First-principles data

compound & symmetry & method & remark & m$_e$* [mₑ] \\
\hline
Ga3AlP3Sb & R3m & r2SCAN+D3(BJ) & doubtful: the gap is so narrow that the bands may be inverted & 0.20 \\